First-principles data

r2SCAN gives orthorhombic PdF₄ in Fdd2, no. 43 a C44 of 23.6 GPa, a C55 of 19.0 GPa and a C66 of 41.7 GPa.
r2SCAN+rVV10 predicts that triclinic C₁₂H₂₆N₆O₈ in P1̄, no. 2 has a C45 of -10.0 GPa, a C46 of 4.9 GPa and a C56 of 1.6 GPa.